Simulation summary

Within HSE06, CsCuO [I4/mmm] is found to have a calculated minimum direct energy gap of 2.41 eV and a calculated fundamental gap including spin–orbit effects of 2.40 eV.

Within r²SCAN, the (100) facet of ThAuAl2 intermetallic [Cmcm, orthorhombic] is found to have a specific surface energy of 1.3 J m⁻².

Within revTPSS, Sc4RhIn3 intermetallic [P4/mmm, tetragonal] (remark: the magnetic order is undecided) is found to have a largest atom-resolved magnetic moment of 0.26 μB, a magnetization of 0.00 T, an absolute spin polarisation at the Fermi level of 0.00 % and an E(lowest non-FM order) − E(FM) of -2 meV per magnetic atom.

K6CdBr8 [Fm-3m] was studied in r²SCAN+rVV10, where its D_calc equals 3.02 g/cm^3, its signed distance to the hull of all other phases (positive above) equals 18 meV atom⁻¹ and its energy of cohesion equals 3.03 eV/atom.

Within HSE06, the gold scandium oxide AuSc3O6 [P-1, triclinic] is found to have a mean atomic volume of 11 Å^3/atom.

Within r²SCAN+rVV10, defect chalcopyrite mercury gallium sulfide is found to have a net spin moment of 0.0 μB per atom.

Within r²SCAN+rVV10, Cu16Mg7ReSn8Te32 [I-42m, tetragonal] is found to have a D_calc of 5.66 g/cm^3, a signed distance to the hull of all other phases (positive above) of 71 meV atom⁻¹, an energy of cohesion of 3.33 eV/atom and a DOS(EF) of 0.13 per eV per atom.

Within PBEsol, La2Zn5Al intermetallic [Amm2, orthorhombic] is found to have a D_calc of 6.66 g/cm^3, a signed distance to the hull of all other phases (positive above) of 16 meV atom⁻¹ and a DOS(EF) of 0.51 per eV per atom.